First-principles data

Crystal	System	Method	Minimum F-Si-O angle [°]	Largest fluorine–silicon–oxygen bond angle [°]	Oxygen–silicon–oxygen angle [°]
gaseous SiF3(O2CH)⁻	doublet, anion of: trifluoro(formato)silane	ωB97X-D3(BJ)	92	167	75